| formula | symmetry | case | method | remark | ΔE_sub [eV] |
|---|---|---|---|---|---|
| tetragonal Pt₃Al | P4/mbm | Rh_Al, sublattice concentration 1/8 | r2SCAN+SOC | doubtful: it includes the strain energy of another functional's geometry | 3.8 |
| Ga₂Al₂P₃Sb | Pm | B_Ga (next to 3 P and 1 Sb), sublattice concentration 1/8 | PET-OMat-S (machine-learned potential) | - | 1.3 |